DFT results

Formula  Symmetry  System  Functional  Calculated band gap [eV]
Sc3GeTe2  Fddd  (010) surface, 8.5 Å film  HISS  0.00